Simulation summary

formula, space group, case, functional, change of the cell's net moment with one P atom added [μB]
cubic HfNb₃C₄, "Pm3̄m, cubic", interstitial phosphorus (Pᵢ), r²SCAN, 0.00
cubic Zr₃Al₃C, "Fd3̄m, cubic", interstitial phosphorus (Pᵢ), r²SCAN, 0.00
cubic Ti₇SiN₈, "Fm3̄m, cubic", interstitial phosphorus (Pᵢ), r²SCAN, 0.00
tetragonal Ca₅Ni₂Sb, "I4/mcm, tetragonal", interstitial phosphorus (Pᵢ), r²SCAN, 0.00
rhombohedral Hf₄CN₃, "R3̄m, rhombohedral", interstitial phosphorus (Pᵢ), r²SCAN, 0.00
monoclinic Ti₈C₃N₂, "C2/m, monoclinic", interstitial phosphorus (Pᵢ), r²SCAN, 0.00
trigonal Ir₃Si₂, "P3̄m1, trigonal", interstitial phosphorus (Pᵢ), r²SCAN, 0.00
Ni7B3, P63mc, interstitial P, r²SCAN, 0.00
cubic Zr₃Ta₃N, "Fd3̄m, cubic", interstitial phosphorus (Pᵢ), r²SCAN, 0.00
orthorhombic Zr₃RuO, "Cmcm, orthorhombic", interstitial phosphorus (Pᵢ), r²SCAN, 0.00
rhombohedral Sc₃Zr₅N₈, "R3̄m, rhombohedral", interstitial phosphorus (Pᵢ), r²SCAN, 0.00
monoclinic Y₅ZrN₆, "C2/m, monoclinic", interstitial phosphorus (Pᵢ), r²SCAN, 0.00